DFT results

Calculations on BiTe$_{2}$ (No. 12) with r²SCAN+rVV10 yield a stiffness matrix element C$_{46}$ of -4.7 GPa.
Calculations on AgSn$_{2}$Sb (No. 166) with r²SCAN+rVV10 yield a free-carrier plasma frequency of 7.11 eV, a root-mean-square Fermi velocity of 11.3 ×10⁵ m/s, a ρλ of 11.8 ×10⁻¹⁶ Ω m², a lowest plasma frequency ω$_{p}$ of 6.92 eV, a largest principal plasma frequency of 7.48 eV and a figure of merit ρλ along the optimal transport axis of 11.0 ×10⁻¹⁶ Ω m².
Calculations on Na3Y3TcO8 (R-3m) with r2SCAN yield an electron effective mass of 4.60 m₀.
With r2SCAN, we obtain for Ru$_{3}$Al$_{2}$Sn (No. 123) a real part of the dielectric constant at a wavelength of 633 nm of 5.4 and an ε″(633 nm) of 7.2.
With r²SCAN+U, we obtain for Pb$_{3}$Cr$_{2}$(PO$_{4}$)$_{4}$ (No. 14) a formation energy from the elements of -2.34 eV atom⁻¹.
With r2SCAN, we obtain for CoRhSb$_{2}$ (No. 58) a magnetic moment per atom of 0.00 Bohr magnetons per atom.
With r²SCAN+rVV10, we obtain for As10Te3 (R-3m) a free-carrier plasma frequency of 1.59 eV, a root-mean-square Fermi velocity of 5.39 ×10⁵ m/s, a ρλ of 110 ×10⁻¹⁶ Ω m², a lowest plasma frequency ω$_{p}$ of 1.36 eV, a largest principal plasma frequency of 1.70 eV and a figure of merit ρλ along the optimal transport axis of 101 ×10⁻¹⁶ Ω m².
Calculations on PbInI$_{2}$Cl (No. 63) with r²SCAN+rVV10 yield a lead electric field gradient (V$_{zz}$) of 18.4 ×10²¹ V/m², an EFG asymmetry parameter η at the Pb site of 0.09, an indium electric field gradient (V$_{zz}$) of -1.76 ×10²¹ V/m², an EFG asymmetry parameter η at the In site of 0.41, an absolute value of eQV_zz/h at the indium nucleus of 32.9 MHz and a highest In NQR frequency of 5.40 MHz.